polar orthorhombic (Pca21) Hf0.5Zr0.5O2 with Al on 3.12% of the cation sites and P on 3.12% of the cation sites, stress-free, one quasi-random Hf15Zr15AlPO64 cell, lowest unconstrained path found for polarization reversal in 32 formula units by r2SCAN meta-GGA (remark: not checked against measurements; the saddle is unconfirmed) -> ferroelectric switching barrier 9.0 meV per formula unit
first transition state in the aqueous cleavage of the Hf-N bond of HfF3-NH2 (a cluster model of the oxidised surface of a nitride of Hf) by F⁻, 3 further explicit waters, etchant at 1 mol/L, a path on which the metal first binds the new group; at this point: Hf-F forms by B3LYP-D4/C-PCM -> Hf–N distance to the leaving group 2.367 angstrom, imaginary-mode frequency ν_i (magnitude) 128 1/cm, Hf···F distance for the bond being formed 2.848 angstrom, angle between the forming bond and the leaving-group bond 64 degrees
wurtzite AlN, Ca_{Al}–Zn_{Al} pair, charge +1, spin 3/2, about Cs symmetry, nucleus: N with 3 Al at 1.90 to 1.95 Å and 1 Ca at 2.22 Å, with the most spin, mean of 2 alike by HSE06 hybrid DFT (remark: a state with opposed spins is lower; the ground state is unsure) -> ¹⁴N principal hyperfine coupling constant (smallest in magnitude) -4.14 MHz, ¹⁴N A-tensor eigenvalue of intermediate magnitude -4.22 MHz, ¹⁴N HFC tensor principal value of greatest magnitude 31.1 MHz, core-polarization correction to the ¹⁴N Fermi-contact hyperfine coupling -11.7 MHz
amorphous oxide of In and Zn in the atomic ratio 2:1, In atom (bonded to 6 O at 2.14 to 2.28 Å) (the lower in coupling of 2 such), defect-free, quenched sample 6 by LAK on r2SCAN geometries (remark: such values missed their lab check, which had only other elements; a learned potential made the glass) -> ¹¹⁵In C_Q -133 MHz
a-SiO2 surface at a coverage of 4.1 F nm⁻², etch step (*O)2SiF2 + HF(g) + H2O(g) → (*O)SiF3 + *OH + H2O(g) (HF breaking the Si-O back bond, with H2O as the proton's relay; once the site has reacted with 1 HF), at the Si that starts bonded to F at 1.56, F at 1.57, O at 1.60 and O at 1.60 Å, whose 1.60 Å bond breaks, 1.45 nm² cell by HSE06-D3(BJ)//r2SCAN+rVV10 with a CCSD(T) cluster correction (remark: r2SCAN+rVV10 missed its lab check on barriers; a barrierless path may exist; a higher saddle may lie on the way; one patch of a glass that a learned potential made; one site of one small amorphous model; the saddle covers only a later part of the step; the surface is metastable, as it has a lower form) -> intrinsic activation barrier (referenced to the adsorbed reactants) 0.33 eV, transition-state energy relative to the separated reactants -0.49 eV, overall activation energy (maximum energy rise from any state to any later state, desorption included) 0.47 eV
zirconium on the silicon site near the interface of o-Hf0.5Zr0.5O2(100) on a-SiO2, 1.5 Å into the amorphous SiO2 from interface 1, at a site bonded to 4 O by r2SCAN meta-GGA (remark: one site in one model; shallow levels aren't counted) -> stable charge across the gap of orthorhombic Hf0.5Zr0.5O2 0.00 e
a-InGaZnO (In:Ga:Zn = 1:4:1), In atom (bonded to 5 O; 3.93 Å from the defect) at an O vacancy (charge 0; the missing O was bonded to 3 Ga; nearest metals Ga at 1.5 Å, Ga at 1.7 Å, Ga at 2.5 Å, Ga at 3.3 Å and Ga at 3.5 Å) by r2SCAN meta-GGA (remark: not checked against measurements; a learned potential made the glass; with the core hole its sign may differ) -> In 1s XPS binding energy shift (initial-state approximation) referenced to the mean of all In sites in the defect-free film -0.12 eV, In 1s binding energy shift in the initial-state approximation, relative to the same atom without the defect 0.02 eV
clean GaAs(110), etch step CHF3(g) → CHF2 (on 1 As) + F (on 1 Ga) (CHF3 breaking its C-F bond), 1.35 nm² cell by r2SCAN+rVV10 (remark: charges from the smooth valence density) -> net Bader charge on the atoms originating from the gas at the transition state -0.24 e, net Bader charge on the atoms originating from the gas, with the products adsorbed -0.97 e
surface reaction Al(CH3)2Cl* + RuCl2(CO)3* ⟶ Al(CH3)2Cl2* + RuCl(CO)3* on the Al/Ru-terminated RuAl(110) slab by harmonic transition-state theory on rev-vdW-DF2 (remark: this method missed its lab check on barriers; a lower minimum lies just before the saddle; only an estimate, as no saddle converged; further bonds break past the saddle) -> log10 of the forward reaction rate per site in s⁻¹ at unit coverages and 200 °C 13.0, log10 of the forward reaction rate per site in s⁻¹ at unit coverages and 300 °C 13.1, log10 of the forward reaction rate per site in s⁻¹ at unit coverages and 400 °C 13.1
Al(CH3CH(CH2)CH3)2F* → Al(CH3CH(CH2)CH3)F* + CH3CH(CH2)CH3* on the Al-terminated NiAl(100) surface by harmonic transition-state theory on rev-vdW-DF2 (remark: this method missed its lab check on barriers; the barrier may be far too high, as the top wasn't joined to the reactant; no saddle, as the path falls straight to the products) -> log10(k_f/s⁻¹) at 200 °C 9.0, log10(k_f/s⁻¹) at 300 °C 9.6, log10(k_f/s⁻¹) at 400 °C 10.0, log10 of the site-normalized backward rate constant in s⁻¹ at unit coverages, 300 °C 5.6, log10 of the reactive sticking coefficient at 300 °C 0.0
NH3 on the (321) surface of molybdenum precovered with 3.6 N(CH3)2 species per nm², 1.11 nm² cell by r2SCAN+rVV10//rev-vdW-DF2 (remark: the same calculation in rev-vdW-DF2 missed its lab check on clean surfaces) -> binding energy to the surface (negative if bound) -0.80 eV, E_ads − E_ads(clean surface), positive if weaker 0.50 eV
a-InGaZnO (In:Ga:Zn = 3:2:1), Ga atom (with a share of the trapped electrons; neighbours O at 1.86, 1.87 and 1.89 Å; nearest metal In at 2.53 Å; 1.68 Å from the defect) at an O vacancy holding one H (charge -1; as H on metal; the missing O was bonded to 2 In and 1 Ga; nearest metals Ga at 1.7 Å, In at 1.8 Å, In at 2.2 Å, Ga at 3.1 Å and Ga at 3.4 Å) by r2SCAN ΔSCF (remark: not checked against measurements; a learned potential made the glass; it may ionize in a larger cell; metals trap two of the electrons, and in HSE06 such forms are almost never as stable as charge +1; without the cell's charged background, about 0.2 eV higher per unit of positive charge) -> E_B(Ga 2p) − ⟨E_B(Ga 2p, defect-free film)⟩ -0.73 eV
shorted capacitor of tetragonal (P42/nmc) Hf0.5Zr0.5O2 (100) between O-ended IrO2(100) electrodes, 8 cation planes thick, ordered alloy, clamped to the polar phase's lattice, pseudocubic indices, fourfold axis in the plane along the polar phase's long axis, rutile IrO2 strained to fit the film, abrupt single-domain model by RPBE on r2SCAN+rVV10 geometries (remark: not checked against measurements; an electrode reconstructed) -> out-of-plane electric field strength in the film 0.0 MV/cm
beta-Si3N4, Ta_{i} defect, net spin 2 μB at charge +1 and 1 μB at charge 0 by HSE06 hybrid DFT (remark: such barriers missed their lab check, and real ones can be far lower) -> classical electron trapping barrier from configuration-coordinate potential energy curves, defect charge +1 before capture 1.10 eV, Marcus barrier height for electron trapping at the defect with charge +1 0.81 eV
ferroelectric orthorhombic (Pca2_1) Hf0.5Zr0.5O2(111) sandwiched between short-circuited Pt(111) electrodes, 6 cation planes thick, ordered alloy, fcc Pt strained to fit the film, abrupt single-domain model, polarization counted from cubic fluorite, with 1/2 O removed and 1/2 N added for each outermost cation at its top interface, polarized away from the top interface, at the interface that the polarization points toward by r2SCAN+rVV10 (remark: not checked against measurements) -> surface density of contacts between the film's Zr and the electrode's Pt 15.5 per nm², shortest Zr(film)–Pt(electrode) distance 2.84 angstrom, average Zr–Pt contact length (Zr in the film, Pt in the electrode) 3.30 angstrom
bilayer van der Waals heterostructure of MgCl2 on PtS2 in the antiparallel AbC AcB configuration, sites lettered from the bottom, anions in capitals, strained to a common lattice by r2SCAN+rVV10 (remark: not checked against measurements) -> VBM energy at 0.25 of the way from Γ to K, with the vacuum level above the slab set to zero -6.477 eV, layer 1 contribution to the VBM (layers counted from the bottom) 98 %, layer 2 contribution to the VBM (layers counted from the bottom) 2 %, conduction band edge at a fraction 0.46 of the Γ→M path, referenced to the vacuum level above the slab -4.486 eV, contribution of layer 1 from the bottom to the conduction band minimum 99 %, contribution of layer 2 from the bottom to the conduction band minimum 1 %
perovskite-phase BaTiO3 with Ca occupying 1 of the Ba sites and Hf occupying 1 of the Ti sites in 8 formula units, one quasi-random cell, stress-free, space group R3m by DD-PBE0 on r2SCAN+rVV10 geometries (remark: not checked against measurements) -> theoretical E_gap 4.04 eV
P21/c Hf0.5Zr0.5O2 with 12.5% of the cations replaced by Ti, clamped to the polar phase's (111) plane at +2% biaxial strain, in its own lowest orientation, one quasi-random Hf14Zr14Ti4O64 cell by r2SCAN+rVV10 -> volume per cation 32.93 Å^3, σ_in-plane, mean (+ tensile, − compressive) -2.0 GPa
single interstitial Zn atom in a-La2Si2O7, charge 0, mean over cells' lowest sites by r2SCAN meta-GGA (remark: this method missed its lab check; a learned potential made the glass) -> nearest-neighbor distance of Zn 2.09 angstrom
wurtzite GaN, Rh_{i} defect, charge 0, spin 1/2, about C1 symmetry, nucleus: Ga with 4 N at 1.85 to 1.95 Å, 3.52 Å from the atom with the most spin by DD-PBE0 on HSE06 geometries (remark: the isotropic part lacks core polarization) -> ⁶⁹Ga isotropic hyperfine coupling 55.0 MHz, axial hyperfine coupling constant b of ⁶⁹Ga (with A∥ = a + 2b) 6.48 MHz
near-interface Si dangling bond with three C back-bonds at SiO2 on both polar faces of 4H-SiC, in model 3, 0.6 Å into the 4H-SiC from interface 1, the Si face, (0001), of 4H-SiC against SiO2, total charge 0, reaction: Si• + NH3 → Si-NH2 + H by r2SCAN + transition-state theory with a kT/h prefactor (remark: one path at one site in one model; the bonds that change differ from those named; the released atom ends up bonded, not free; not checked against measurements) -> log10 of the ZPE-corrected forward rate constant in s⁻¹ at 125 °C 7.2, log10 of the ZPE-corrected forward rate constant in s⁻¹ at 400 °C 9.8, common logarithm of the zero-point-corrected back-reaction rate in s⁻¹ at 125 °C -7.1, common logarithm of the zero-point-corrected back-reaction rate in s⁻¹ at 400 °C 1.3
product complex of the gas-phase abstraction Pt(acac)2 + O → Pt(CH3C(O)CHC(CH2)O)(acac) + OH, triplet; acac: acetylacetonate by ωB97X-D3(BJ) -> r(C–H) of the scissile bond 5.55 angstrom, Mayer bond order of the C–H bond broken in the reaction 0.00, r_O–H (bond formed during the reaction) 0.97 angstrom, Mayer bond order (MBO) of the O–H bond created during the reaction 0.95
hexagonal Nb1 Si2 (space group P6_222), freestanding (10-10) thin film (t = 1.2 nm), 17 atomic layers, both faces Si-terminated and cut 0.66 Å above the next Si layer, 300 K, current along [1-210] by PBEsol on rescaled r2SCAN geometries (remark: not checked against measurements) -> ballistic conductance normalised to width 3.33 G₀/nm, area-specific ballistic conductance G_bal/A 0.215 ×10¹⁵ S/m², bulk-normalized ballistic conductance per area 0.598, conductivity normalised by its bulk value at the same constant τ 0.275
Ga2SeTe (GaSe structure) bilayer, layers ordered Se-Ga-Ga-Te then Te-Ga-Ga-Se going up, under AbbA BccB → AbbA CaaC sliding, sites lettered from the bottom, anions in capitals by optB86b-vdW (remark: the same calculation in r2SCAN+rVV10 missed its lab check; sensitive to the choice of valence shells) -> Frenkel–Kontorova soliton width for a shear wall 3.92 nm
pristine Cu2O(111), surface Cu atom (bonded to O, and to N of the adsorbate; 0.3 Å below the adsorbate-free surface's top heavy atom) beside reacted SiH2(NHtBu)2 (split into C8H21N2Si (on Cu and O) and OH (with O from the slab, with no bond to the surface)), coverage 0.81 per nm² by HSE06 ΔSCF on r2SCAN+rVV10 geometries (remark: its lab check passed, but had no case like this; another termination may be more stable; the surface is metastable, as it has a lower form; includes a rearrangement of the slab; other products may be lower; less sure for a transition metal in a compound) -> ΔE_B(Cu 2p3/2) relative to the substrate line 0.33 eV
amorphous oxide of Ga and Zn in the atomic ratio 2:1, O atom (bonded to 2 Ga and 1 Zn; 3.07 Å from the defect) at interstitial H (charge +1; as a hydroxyl; nearest metals Ga at 2.3 Å, Ga at 2.4 Å, Ga at 2.6 Å, Zn at 2.6 Å and Zn at 3.0 Å) by r2SCAN meta-GGA (remark: such values missed their lab check; a learned potential made the glass) -> C_Q (e²qQ/h) of ¹⁷O 5.47 MHz, asymmetry η_Q of the quadrupole coupling tensor 0.16
otherwise H-terminated Si(110), reaction Ge2H6(g) → GeH3* + GeH3* (dissociative adsorption) at two top atoms that face each other across a trough (bare Si and bare Si), 1.25 nm² cell by r2SCAN+rVV10 -> product Ge–Si distance for the shorter of the two bonds formed in the reaction 2.39 angstrom, R_Ge–Si (product, longer of two bonds formed) 2.39 angstrom
amorphous oxide of In and Ga in the atomic ratio 1:2, O atom (bonded to 1 In and 2 Ga; 3.97 Å from the defect) at an O vacancy with one H 2.3 Å away (charge -1; as H on metal; the missing O was bonded to 1 In and 3 Ga; the metals nearest to the vacant site are Ga at 1.6 Å, Ga at 1.7 Å, Ga at 2.3 Å, In at 2.7 Å and Ga at 3.3 Å) by r2SCAN meta-GGA (remark: not checked against measurements; a learned potential made the glass; metals trap two of the electrons, and in HSE06 such forms are almost never as stable as charge +1; without the cell's charged background, about 0.2 eV higher per unit of positive charge; with the core hole its sign may differ) -> O 1s XPS binding energy shift (initial-state approximation) referenced to the mean of all O sites in the defect-free film -1.13 eV, O 1s binding energy shift in the initial-state approximation, relative to the same atom without the defect -0.27 eV
a shorted capacitor of wurtzite Al0.86Sc0.14N (0001) between N-ended VN(111) electrodes, 8 cation planes thick, ordered alloy with zigzag chains of the rarer cation, rock-salt VN strained to fit the film, abrupt single-domain model, planes counted from the interface that the polarization points away from by r2SCAN+rVV10 (remark: not checked against measurements; an electrode reconstructed) -> DOS(E_F) of cation plane 7 0.0020 per eV per cation, DOS(E_F) of cation plane 8 0.010 per eV per cation
monoclinic HfO2, Ba_{Hf}–C_{O} pair, charge +1, spin 1/2, on the O site with 3 Hf at a mean 2.08 Å, about C1 symmetry, nucleus: O with 1 C at 1.42 Å and 3 Hf at 2.21 to 2.35 Å, 1.42 Å from the atom with the most spin by HSE06 hybrid DFT (remark: this charge is never the stable one) -> p contribution to the site's PAW-sphere spin magnetisation 0.052 electrons
HfZrO4 (space group Pc), Ta on Hf's site next to interstitial H, net spin 1 μB at charge +1 and 0 μB at charge 0, in a metastable form at charge +1 by DD-r2SCAN (remark: one charge is never the lowest (negative U); a lower electronic state was found; one vibration describes it poorly; the host also self-traps holes; such values missed their lab check) -> photoluminescence linewidth at 0 K for recombination of a valence-band hole with the defect in charge state 0 0.56 eV
hexagonal C1 W1 (space group P-6m2), He bound to the W vacancy by RPBE on rescaled r2SCAN geometries (remark: not checked against measurements) -> log₁₀(N_vac/N_host) for a trapped He fraction of 0.5 at T = 100 °C -55.4, log₁₀(N_vac/N_host) for a trapped He fraction of 0.5 at T = 400 °C -30.8, log₁₀(N_vac/N_host) for a trapped He fraction of 0.5 at T = 800 °C -19.4